{"compound": "PtAg3", "space_group": "I4/mmm", "system": "(100) surface, 4.0 Å film", "method": "HSE12s+SOC", "density of states within about 0.2 eV of the Fermi level [states/eV per atom]": 0.371}